Task: estimate the SevenNet-l3i5 (machine-learned potential) result for CaMgYZn in F4̄3m, cubic.
Answer: volume 26.0 Å³/atom